{"compound": "Pd5AuCu8", "space_group": "Amm2", "method": "r2SCAN", "near-Fermi-level density of states (DOS, window half-width ≈ 0.4 eV) [states/eV per atom]": 0.378}
{"compound": "ordered LaZnAl0.75In0.25", "space_group": "Pm", "system": "uniaxial strain ∥ [100]: -2.25%", "method": "rev-vdW-DF2", "near-Fermi-level density of states (DOS, window half-width ≈ 0.4 eV) [states/eV per atom]": 0.616}